| Crystal | Space group | Case | Method | Result |
|---|---|---|---|---|
| cubic Sr3InO | Pm-3m | - | DFT (PBEsol) | lowest optical phonon at the zone centre (negative if imaginary) 81.95 cm⁻¹ |
| monoclinic GeSi3C6 | Cm | under 15 GPa pressure | HSE06 hybrid DFT | density of states within about 0.2 eV of the Fermi level 0.105 states/eV per atom |
| rhombohedral CdZn4Se5 | R3m | -0.75% (0001) biaxial strain | HSE06 hybrid DFT | volume 24 Å³/atom |
| Pd3RuSi8 | Pm-3m | - | DFT (PBEsol) | energy of formation -0.3 eV/atom |